Q: What does DFT (r2SCAN) give for an O atom (bonded to 1 In and 2 Zn; 3.11 Å from the defect) at interstitial H (charge -1; as H on metal; nearest metals In at 1.8 Å, In at 2.1 Å, Zn at 2.9 Å, In at 3.4 Å and In at 3.5 Å) in underdense amorphous InGaZnO4 of density 5.53 g/cm³ (remark: not checked against measurements; a learned potential made the glass; usually not the lowest form at this charge; without the cell's charged background, about 0.2 eV higher per unit of positive charge; with the core hole its sign may differ)?
A: The initial-state O 1s core-level binding energy shift relative to the O average in the defect-free film is -0.53 eV and the O 1s binding energy shift in the initial-state approximation, relative to the same atom without the defect is -0.14 eV.